Relaxed structures from a DFT study of interstitial H at the Al core of the 30° Shockley partial in AlAs (F-43m)

They can include metastable forms and reference structures, such as a clean host or a free molecule. Learned potentials proposed many of the starting structures, and made any amorphous part.

The defect in the perfect supercell (Al288As288H, charge -1), relaxed in r2SCAN:
577
Lattice="20.8685 -19.675 0 20.8685 19.675 0 0 0 16.0646" pbc="T T T"
As 20.872 -17.218 -0.001
Al 23.189 -16.398 -0.002
As 16.233 -13.936 -0.002
As 23.189 -13.939 -0.001
Al 18.552 -13.118 -0.002
Al 25.508 -13.118 -0.001
As 11.595 -10.658 -0.002
As 18.552 -10.658 -0.002
As 25.506 -10.661 -0.001
Al 13.914 -9.839 -0.002
Al 20.871 -9.839 -0.002
Al 27.825 -9.831 -0.001
As 13.914 -7.379 -0.002
As 20.869 -7.38 -0.002
As 27.815 -7.375 -0.002
Al 9.277 -6.559 -0.002
Al 16.233 -6.56 -0.002
Al 23.19 -6.562 -0.002
As 9.278 -4.1 -0.002
As 16.235 -4.101 -0.002
As 23.192 -4.102 -0.002
As 30.152 -4.105 -0.001
As 37.109 -4.111 -0.002
Al 4.639 -3.281 -0.002
Al 11.597 -3.28 -0.002
Al 18.554 -3.281 -0.002
Al 25.515 -3.285 -0.001
Al 32.482 -3.286 -0.001
As 4.641 -0.822 -0.002
As 11.597 -0.822 -0.002
As 18.554 -0.822 -0.002
As 25.511 -0.823 -0.002
As 32.456 -0.811 -0.001
As 39.424 -0.823 -0.002
Al 0.002 -0.004 -0.002
Al 6.959 -0.002 -0.002
Al 13.916 -0.001 -0.002
Al 20.873 -0.002 -0.002
Al 27.833 -0.006 -0.002
Al 34.775 -0.002 -0.001
As 6.959 2.456 -0.002
As 13.916 2.456 -0.002
As 20.872 2.457 -0.002
As 27.828 2.456 -0.002
As 34.784 2.461 -0.002
Al 9.279 3.278 -0.001
Al 16.236 3.278 -0.002
Al 23.191 3.277 -0.002
Al 30.147 3.278 -0.002
Al 37.101 3.278 -0.002
As 9.28 5.733 -0.001
As 16.233 5.734 -0.001
As 23.19 5.736 -0.002
As 30.145 5.739 -0.002
Al 11.6 6.558 -0.001
Al 18.551 6.557 -0.001
Al 25.508 6.556 -0.002
Al 32.464 6.557 -0.002
As 11.607 9.012 -0.001
As 18.554 9.014 -0.001
As 25.508 9.016 -0.002
Al 13.959 9.758 -0.001
Al 20.869 9.837 -0.002
Al 27.826 9.836 -0.002
As 20.873 12.296 -0.002
As 27.827 12.296 -0.002
Al 16.32 13.098 -0.002
Al 23.189 13.113 -0.002
As 23.192 15.574 -0.002
Al 18.552 16.389 -0.002
Al 33.468 -6.45 1.611
Al 19.712 -16.396 2.007
As 19.712 -13.937 2.007
As 26.665 -13.943 2.006
Al 15.074 -13.118 2.007
Al 22.03 -13.118 2.007
As 15.073 -10.658 2.007
As 22.029 -10.659 2.007
As 28.98 -10.67 2.003
Al 10.436 -9.839 2.007
Al 17.392 -9.839 2.007
Al 24.349 -9.839 2.006
As 10.436 -7.379 2.007
As 17.392 -7.38 2.006
As 24.343 -7.38 2.009
As 31.25 -7.421 2.02
Al 12.755 -6.559 2.007
Al 19.712 -6.56 2.007
Al 26.665 -6.565 2.004
As 5.8 -4.1 2.007
As 12.756 -4.1 2.007
As 19.713 -4.101 2.007
As 26.671 -4.103 2.008
As 33.644 -4.035 2.02
Al 8.118 -3.28 2.007
Al 15.075 -3.28 2.007
Al 22.034 -3.282 2.006
Al 28.996 -3.288 2
Al 35.959 -3.274 2.011
As 1.163 -0.822 2.007
As 8.119 -0.822 2.007
As 15.076 -0.822 2.007
As 22.032 -0.822 2.007
As 28.989 -0.824 2.008
As 35.95 -0.812 2.003
Al 3.48 -0.003 2.007
Al 10.437 -0.001 2.007
Al 17.395 -0.002 2.007
Al 24.353 -0.004 2.006
Al 31.308 0.003 2.004
Al 38.264 0.002 2.005
As 3.48 2.456 2.007
As 10.438 2.456 2.007
As 17.394 2.456 2.008
As 24.35 2.457 2.007
As 31.303 2.464 2.009
As 38.264 2.462 2.006
Al 5.798 3.276 2.007
Al 12.757 3.278 2.007
Al 19.712 3.278 2.007
Al 26.67 3.276 2.006
Al 33.623 3.278 2.006
As 12.758 5.733 2.008
As 19.712 5.736 2.007
As 26.668 5.736 2.007
As 33.623 5.739 2.007
Al 15.082 6.545 2.02
Al 8.115 6.553 2.005
Al 22.029 6.557 2.007
Al 28.986 6.557 2.007
As 15.085 8.99 2.035
As 22.03 9.016 2.007
As 28.985 9.017 2.007
Al 10.435 9.817 2.012
Al 17.393 9.835 2.008
Al 24.347 9.836 2.007
As 17.42 12.293 2.034
As 24.35 12.295 2.008
Al 19.724 13.112 2.019
Al 26.667 13.115 2.007
As 19.716 15.573 2.008
Al 22.03 16.393 2.007
As 13.819 12.363 3.861
As 20.871 -17.219 4.015
Al 23.189 -16.398 4.015
As 16.233 -13.938 4.015
As 23.189 -13.939 4.015
Al 18.551 -13.119 4.015
Al 25.509 -13.118 4.014
As 11.596 -10.658 4.015
As 18.551 -10.659 4.015
As 25.508 -10.66 4.014
Al 13.914 -9.839 4.015
Al 20.871 -9.84 4.015
Al 27.831 -9.839 4.012
As 13.915 -7.379 4.014
As 20.868 -7.381 4.016
As 27.82 -7.38 4.017
Al 9.276 -6.559 4.015
Al 16.233 -6.56 4.014
Al 23.188 -6.561 4.016
Al 30.147 -6.57 4.024
As 9.278 -4.1 4.015
As 16.235 -4.101 4.015
As 23.191 -4.102 4.015
As 30.153 -4.106 4.011
As 37.106 -4.11 4.016
Al 4.639 -3.281 4.015
Al 11.597 -3.28 4.015
Al 18.554 -3.281 4.015
Al 25.514 -3.284 4.014
Al 32.474 -3.279 4.024
As 4.641 -0.821 4.015
As 11.597 -0.822 4.015
As 18.554 -0.822 4.016
As 25.51 -0.823 4.015
As 32.462 -0.815 4.017
As 39.42 -0.825 4.014
Al 6.959 0 4.015
Al 13.916 -0.001 4.015
Al 20.873 -0.002 4.015
Al 27.832 -0.005 4.014
Al 34.784 -0.006 4.012
As 6.96 2.458 4.015
As 13.916 2.456 4.016
As 20.872 2.457 4.015
As 27.828 2.457 4.015
As 34.783 2.457 4.014
Al 9.279 3.281 4.015
Al 16.237 3.274 4.02
Al 23.191 3.277 4.015
Al 30.146 3.28 4.016
Al 37.101 3.276 4.014
As 9.28 5.738 4.014
As 16.239 5.727 4.026
As 23.189 5.737 4.015
As 30.145 5.74 4.016
Al 11.602 6.563 4.016
Al 18.553 6.558 4.018
Al 25.508 6.556 4.015
Al 32.464 6.557 4.015
As 11.607 9.015 4.016
As 18.553 9.015 4.02
As 25.508 9.016 4.015
Al 20.869 9.835 4.017
Al 27.825 9.837 4.015
Al 13.907 9.916 4
As 20.881 12.293 4.025
As 27.826 12.296 4.016
Al 16.155 13.095 4
Al 23.193 13.114 4.02
As 23.192 15.574 4.016
Al 18.548 16.386 4.016
Al 20.868 19.67 4.015
Al 19.71 -16.4 6.023
As 19.711 -13.939 6.023
As 26.669 -13.938 6.022
Al 15.073 -13.119 6.023
Al 22.03 -13.119 6.023
As 15.073 -10.659 6.023
As 22.03 -10.66 6.023
As 28.988 -10.658 6.022
Al 10.436 -9.838 6.023
Al 17.392 -9.84 6.023
Al 24.351 -9.84 6.022
As 10.437 -7.379 6.022
As 17.391 -7.38 6.023
As 24.346 -7.381 6.024
As 31.316 -7.379 6.025
Al 12.755 -6.559 6.022
Al 19.71 -6.561 6.023
Al 26.668 -6.563 6.024
Al 33.654 -6.582 5.964
As 5.801 -4.1 6.023
As 12.756 -4.1 6.023
As 19.713 -4.102 6.023
As 26.671 -4.102 6.023
As 33.626 -4.112 6.025
Al 8.118 -3.28 6.023
Al 15.075 -3.28 6.023
Al 22.033 -3.282 6.023
Al 28.996 -3.288 6.019
Al 35.94 -3.288 6.018
As 1.162 -0.823 6.023
As 8.12 -0.821 6.023
As 15.076 -0.822 6.023
As 22.032 -0.823 6.023
As 28.989 -0.825 6.023
As 35.942 -0.824 6.022
Al 3.479 -0.002 6.023
Al 10.438 0.001 6.023
Al 17.395 -0.002 6.025
Al 24.352 -0.004 6.022
Al 31.308 -0.002 6.025
Al 38.259 -0.006 6.022
As 3.481 2.457 6.023
As 10.439 2.459 6.023
As 17.395 2.456 6.028
As 24.35 2.456 6.022
As 31.304 2.46 6.024
As 38.261 2.456 6.022
Al 5.8 3.279 6.023
Al 12.758 3.282 6.023
Al 19.713 3.279 6.024
Al 26.669 3.276 6.023
Al 33.624 3.275 6.022
As 12.758 5.738 6.024
As 19.712 5.737 6.026
As 26.668 5.736 6.022
As 33.623 5.737 6.023
Al 8.121 6.56 6.022
Al 15.071 6.578 6.018
Al 22.03 6.557 6.024
Al 28.985 6.558 6.023
As 15.06 9.037 6.007
As 22.03 9.015 6.026
As 28.986 9.018 6.023
Al 10.442 9.84 6.019
Al 17.381 9.844 6.022
Al 24.347 9.835 6.024
As 17.368 12.301 6.007
As 24.351 12.295 6.028
Al 19.69 13.111 6.018
Al 26.667 13.116 6.025
As 19.711 15.572 6.024
Al 22.027 16.391 6.023
As 20.871 -17.219 8.031
Al 23.189 -16.398 8.031
As 16.233 -13.939 8.031
As 23.19 -13.938 8.031
Al 18.551 -13.12 8.031
Al 25.51 -13.117 8.031
As 11.595 -10.658 8.031
As 18.551 -10.66 8.031
As 25.51 -10.659 8.031
Al 13.914 -9.839 8.031
Al 20.871 -9.84 8.031
Al 27.832 -9.837 8.031
As 13.914 -7.38 8.031
As 20.868 -7.381 8.031
As 27.832 -7.379 8.031
Al 9.279 -6.559 8.031
Al 16.233 -6.56 8.031
Al 23.188 -6.561 8.031
Al 30.161 -6.565 8.031
As 9.279 -4.099 8.031
As 16.234 -4.101 8.031
As 23.192 -4.101 8.031
As 30.149 -4.103 8.031
As 37.099 -4.105 8.031
Al 4.638 -3.282 8.031
Al 11.597 -3.279 8.031
Al 18.554 -3.283 8.031
Al 25.514 -3.284 8.031
Al 32.474 -3.294 8.031
As 4.64 -0.822 8.031
As 11.598 -0.82 8.031
As 18.555 -0.825 8.031
As 25.51 -0.823 8.031
As 32.465 -0.827 8.031
As 39.419 -0.824 8.031
Al 6.959 0 8.031
Al 13.917 0.001 8.031
Al 20.874 -0.003 8.031
Al 27.831 -0.006 8.031
Al 34.782 -0.007 8.031
As 6.96 2.458 8.031
As 13.917 2.458 8.031
As 20.873 2.456 8.031
As 27.828 2.456 8.031
As 34.782 2.456 8.031
Al 9.279 3.281 8.031
Al 16.233 3.29 8.031
Al 23.192 3.276 8.031
Al 30.146 3.279 8.031
Al 37.1 3.274 8.031
As 9.279 5.739 8.031
As 23.192 5.735 8.031
As 30.144 5.739 8.031
As 16.227 5.751 8.031
Al 11.599 6.565 8.031
Al 18.548 6.564 8.031
Al 25.509 6.556 8.031
Al 32.464 6.556 8.031
As 11.599 9.02 8.031
As 18.544 9.021 8.031
As 25.51 9.015 8.031
Al 20.862 9.838 8.031
Al 27.827 9.837 8.031
Al 13.921 9.851 8.031
As 13.9 12.306 8.031
As 20.855 12.297 8.031
As 27.83 12.296 8.031
Al 16.221 13.104 8.031
Al 23.177 13.113 8.031
As 23.19 15.573 8.031
Al 18.545 16.388 8.031
Al 20.868 19.67 8.031
Al 19.71 -16.4 10.039
As 19.711 -13.939 10.039
As 26.669 -13.938 10.039
Al 15.073 -13.119 10.039
Al 22.03 -13.119 10.039
As 15.073 -10.659 10.039
As 22.03 -10.66 10.039
As 28.988 -10.658 10.04
Al 10.436 -9.838 10.039
Al 17.392 -9.84 10.039
Al 24.351 -9.84 10.039
As 10.437 -7.379 10.039
As 17.391 -7.38 10.039
As 24.346 -7.381 10.037
As 31.316 -7.379 10.036
Al 12.755 -6.559 10.039
Al 19.71 -6.561 10.039
Al 26.668 -6.563 10.037
As 5.801 -4.1 10.038
As 12.756 -4.1 10.039
As 19.713 -4.102 10.039
As 26.671 -4.102 10.039
As 33.626 -4.112 10.037
Al 8.118 -3.28 10.038
Al 15.075 -3.28 10.039
Al 22.033 -3.282 10.039
Al 28.996 -3.288 10.043
Al 35.94 -3.288 10.043
As 1.162 -0.823 10.039
As 8.12 -0.821 10.038
As 15.076 -0.822 10.039
As 22.032 -0.823 10.039
As 28.989 -0.825 10.039
As 35.942 -0.824 10.04
Al 3.479 -0.002 10.039
Al 10.438 0.001 10.039
Al 17.395 -0.002 10.037
Al 24.352 -0.004 10.039
Al 31.308 -0.002 10.037
Al 38.259 -0.006 10.04
As 3.481 2.457 10.039
As 10.439 2.459 10.039
As 17.395 2.456 10.034
As 24.35 2.456 10.039
As 31.304 2.46 10.037
As 38.261 2.456 10.039
Al 5.8 3.279 10.039
Al 12.758 3.282 10.038
Al 19.713 3.279 10.037
Al 26.669 3.276 10.039
Al 33.624 3.275 10.039
As 12.758 5.738 10.038
As 19.712 5.737 10.036
As 26.668 5.736 10.039
As 33.623 5.737 10.039
Al 8.121 6.56 10.04
Al 15.071 6.578 10.043
Al 22.03 6.557 10.037
Al 28.985 6.558 10.039
As 22.03 9.015 10.036
As 28.986 9.018 10.039
Al 10.442 9.84 10.043
Al 17.381 9.844 10.04
Al 24.347 9.835 10.037
As 24.351 12.295 10.033
Al 19.69 13.111 10.043
Al 26.667 13.116 10.036
As 19.711 15.572 10.038
Al 22.027 16.391 10.038
Al 33.654 -6.582 10.097
As 15.06 9.037 10.055
As 17.368 12.301 10.055
As 20.871 -17.219 12.047
Al 23.189 -16.398 12.047
As 16.233 -13.938 12.047
As 23.189 -13.939 12.047
Al 18.551 -13.119 12.047
Al 25.509 -13.118 12.047
As 11.596 -10.658 12.047
As 18.551 -10.659 12.046
As 25.508 -10.66 12.047
Al 13.914 -9.839 12.047
Al 20.871 -9.84 12.047
Al 27.831 -9.839 12.049
As 13.915 -7.379 12.047
As 20.868 -7.381 12.046
As 27.82 -7.38 12.044
Al 9.276 -6.559 12.046
Al 16.233 -6.56 12.047
Al 23.188 -6.561 12.045
Al 30.147 -6.57 12.037
As 9.278 -4.1 12.046
As 16.235 -4.101 12.047
As 23.191 -4.102 12.046
As 37.106 -4.11 12.046
Al 4.639 -3.281 12.046
Al 11.597 -3.28 12.047
Al 18.554 -3.281 12.046
Al 25.514 -3.284 12.048
Al 32.474 -3.279 12.037
As 4.641 -0.821 12.046
As 11.597 -0.822 12.046
As 18.554 -0.822 12.046
As 25.51 -0.823 12.047
As 32.462 -0.816 12.045
As 39.42 -0.825 12.048
Al 6.959 0 12.046
Al 13.916 -0.001 12.046
Al 20.873 -0.002 12.047
Al 27.832 -0.005 12.048
Al 34.783 -0.006 12.049
As 6.96 2.458 12.047
As 13.916 2.456 12.046
As 20.872 2.457 12.046
As 27.828 2.457 12.046
As 34.783 2.457 12.047
Al 9.279 3.281 12.047
Al 16.237 3.274 12.042
Al 23.191 3.277 12.047
Al 30.146 3.279 12.045
Al 37.101 3.276 12.047
As 9.28 5.738 12.048
As 16.239 5.727 12.036
As 23.189 5.737 12.046
As 30.145 5.74 12.046
Al 11.602 6.563 12.046
Al 18.553 6.558 12.044
Al 25.508 6.556 12.047
Al 32.464 6.557 12.047
As 11.606 9.015 12.046
As 18.553 9.015 12.042
As 25.508 9.016 12.046
Al 20.869 9.834 12.044
Al 27.825 9.837 12.046
As 20.881 12.293 12.036
As 27.826 12.296 12.046
Al 23.193 13.114 12.042
As 23.192 15.574 12.046
Al 18.548 16.386 12.046
Al 20.868 19.67 12.047
As 30.153 -4.106 12.05
Al 13.907 9.915 12.062
Al 16.156 13.095 12.062
As 13.819 12.362 12.2
As 31.25 -7.421 14.041
As 33.644 -4.036 14.042
Al 35.959 -3.274 14.05
Al 15.082 6.545 14.042
As 15.085 8.99 14.027
Al 10.435 9.817 14.05
As 17.42 12.293 14.027
Al 19.724 13.112 14.042
Al 19.712 -16.396 14.055
As 19.712 -13.937 14.055
As 26.665 -13.943 14.055
Al 15.074 -13.118 14.055
Al 22.03 -13.118 14.055
As 15.073 -10.658 14.055
As 22.029 -10.659 14.055
As 28.98 -10.67 14.059
Al 10.436 -9.839 14.055
Al 17.392 -9.839 14.055
Al 24.349 -9.839 14.055
As 10.436 -7.379 14.055
As 17.392 -7.38 14.055
As 24.343 -7.38 14.052
Al 12.755 -6.56 14.055
Al 19.712 -6.56 14.055
Al 26.665 -6.565 14.058
As 5.8 -4.1 14.055
As 12.756 -4.1 14.055
As 19.713 -4.101 14.055
As 26.671 -4.103 14.054
Al 8.118 -3.28 14.055
Al 15.075 -3.28 14.055
Al 22.034 -3.282 14.055
Al 28.996 -3.288 14.062
As 1.163 -0.822 14.054
As 8.119 -0.822 14.055
As 15.076 -0.822 14.055
As 22.032 -0.822 14.055
As 28.989 -0.824 14.054
As 35.95 -0.812 14.059
Al 3.48 -0.003 14.055
Al 10.437 -0.001 14.055
Al 17.395 -0.002 14.055
Al 24.353 -0.004 14.055
Al 31.308 0.003 14.058
Al 38.264 0.002 14.056
As 3.48 2.456 14.055
As 10.438 2.456 14.054
As 17.394 2.456 14.054
As 24.35 2.457 14.055
As 31.303 2.464 14.052
As 38.264 2.462 14.055
Al 5.798 3.276 14.055
Al 12.757 3.278 14.055
Al 19.712 3.278 14.055
Al 26.67 3.276 14.055
Al 33.623 3.278 14.055
As 12.758 5.733 14.054
As 19.712 5.736 14.054
As 26.668 5.736 14.055
As 33.623 5.739 14.055
Al 8.115 6.553 14.056
Al 22.029 6.557 14.055
Al 28.986 6.557 14.055
As 22.03 9.016 14.054
As 28.985 9.017 14.055
Al 17.394 9.835 14.054
Al 24.347 9.836 14.054
As 24.35 12.295 14.054
Al 26.667 13.115 14.055
As 19.716 15.573 14.054
Al 22.03 16.393 14.055
Al 33.47 -6.452 14.447
Al 30.158 -6.574 16.063
H 32.708 -5.916 16.063
As 14.093 12.168 16.063
